1. rhombohedral-stacked WS2 bilayer in the AbA BcB configuration, anion sites in capitals, lowest plane first, at a biaxial strain of +4%: rev-vdW-DF2 with spin-orbit coupling (remark: not checked against measurements) energy spacing between the highest and second-highest valence bands at K 82 meV, difference in mean electrostatic potential at the atomic sites (upper layer minus lower) -73.9 mV